HISS run on substitutional N on an O site near the amorphous HfO₂/amorphous InGaZn₄O₇ interface, 0.5 angstroms inside the InGaZn₄O₇ (amorphous) from interface 1 (remark: one site in one model; the defect moves or rebonds away from this site; its depth differs with its charge; the same calculation in HSE06 missed its lab check) finished: transition level above valence band of amorphous InGaZn4O7 (+5/+3) = 1.99 eV
HSE06 run on missing O atom with S added, near the boundary of amorphous Al₂O₃ on amorphous InGaZn₄O₇, 0.2 angstroms inside the Al₂O₃ (amorphous) from interface 1 (remark: one site in one model; a metastable level; the passivant doesn't stay bonded at the defect; includes a wider rearrangement of the stack; this method missed its lab check) finished: transition level above valence band of amorphous InGaZn4O7 (+6/+4) = 1.72 eV